Task: estimate the r2SCAN+rVV10 result for LuAlS$_{3}$ (P$\bar{3}$m1).
Answer: cell volume per atom 22.8 Å3/atom

Q: What does r2SCAN give for CN2OsRe6 (P-6m2) (rich: C)?
A: The surface energy γ of the lowest-energy face in its most stable termination at the carbon-rich limit is 1.22 J/m² and the work function of the most stable termination of the lowest-energy surface in the C-rich limit is 6.87 eV.

Q: What does r2SCAN+U give for Bi$_{23}$Cu$_{8}$CmO$_{48}$ (C2) (remark: the magnetic order is undecided)?
A: The max. atomic moment is 6.36 Bohr magnetons, the J$_{s}$ is 0.07 T and the magnetic energy difference ΔE = E$_{other}$ − E$_{FM}$ (lowest-energy other order) is 0.0 meV per magnetic atom.

Task: estimate the r2SCAN result for Ga$_{4}$Ti$_{7}$O$_{16}$ (R$\bar{3}$m).
Answer: theoretical density 4.28 g cm⁻³, E$_{coh}$ per atom 6.06 eV per atom and Fermi-level density of states 0.153 per eV per atom

Task: estimate the r2SCAN result for Fe5Ga2Si (I4/mmm).
Answer: theoretical E$_{g}$ 0.00 eV

Q: What does r2SCAN give for Al$_{3}$BC (P6$_{3}$/mmc)?
A: The cell volume per atom is 12.3 Å3/atom.

Q: What does r2SCAN give for TaSbO$_{5}$ (P2$_{1}$/c)?
A: The cell volume per atom is 11.8 Å3/atom.

Task: estimate the r2SCAN result for a neutral Co vacancy in B2 CoAl (Pm-3m) (Co-rich).
Answer: E$_{f}$ 1.37 eV

Task: estimate the r2SCAN+rVV10 result for MgBe$_{3}$TeSe$_{3}$ (P6$_{3}$mc).
Answer: ΔH$_{f}$ -0.91 eV per atom

Task: estimate the HSE06 result for KNa$_{11}$BiNb$_{3}$O$_{16}$ (P1).
Answer: theoretical E$_{g}$ 3.75 eV

Q: What does r2SCAN+rVV10 give for LiAgF4 (Cmc21)?
A: The theoretical E$_{g}$ is 1.79 eV.

Q: What does r2SCAN give for SrNd$_{3}$Al$_{2}$O$_{7}$N (Amm2)?
A: The bulk modulus B is 180 GPa.

Task: estimate the HSE06 result for ZnPSe$_{2}$S (P$\bar{1}$).
Answer: theoretical E$_{g}$ 3.09 eV

Q: What does r2SCAN+rVV10 give for KSiTe$_{2}$ (P$\bar{4}$2$_{1}$c)?
A: The cell volume per atom is 36.7 Å3/atom.

Task: estimate the HSE06 result for Ba$_{5}$Ca$_{3}$Te$_{8}$ (R$\bar{3}$m).
Answer: theoretical direct gap E$_{g}$^dir 2.16 eV and theoretical band gap with SOC 1.87 eV

Q: What does r2SCAN+U+rVV10 give for copper(I) oxide (Cu$_{2}$O) (C2/m)?
A: The theoretical density is 6.21 g cm⁻³ and the formation energy with respect to competing phases is 10 meV per atom.
In experiments on Cu2O (phase not stated), the density is 6 g/cm³ (cubic crystals).

Q: What does r2SCAN+rVV10 give for a neutral In vacancy in NaInSe2 (R-3m)?
A: The change in net spin moment caused by a single vacancy is 1 Bohr magnetons.

Q: What does r2SCAN+rVV10 give for IrSnAs (Pmn21)?
A: The shear modulus G is 90 GPa and the elastic modulus is 224 GPa.

Task: estimate the r2SCAN+D4 result for lithium dihydrogen arsenate (LiH$_{2}$AsO$_{4}$) (C2/c).
Answer: ΔH$_{f}$ -1.50 eV per atom

Q: What does r2SCAN give for Ba$_{2}$Hf$_{6}$N$_{9}$ (P$\bar{1}$) (no spin)?
A: The ΔH$_{f}$ is -1.77 eV per atom.

Task: estimate the r2SCAN result for Ni$_{7}$GaO$_{12}$ (R3).
Answer: theoretical density 6.17 g cm⁻³, formation energy with respect to competing phases 15 meV per atom, E$_{coh}$ per atom 4.66 eV per atom and Fermi-level density of states 0.28 per eV per atom

Task: estimate the r2SCAN+rVV10 result for a K2NiF4-type calcium orthogermanate(110) slab.
Answer: specific surface energy 1.29 J/m²

Q: What does r2SCAN give for a Ba$_{3}$Ni$_{17}$Ga$_{10}$(0001) slab (P$\bar{3}$m1) (no spin)?
A: The specific surface energy is 0.86 J/m².

Q: What does r2SCAN give for Y$_{6}$O$_{6}$(CN$_{2}$)$_{2}$Te (P$\bar{3}$m1)?
A: The cell volume per atom is 15.3 Å3/atom.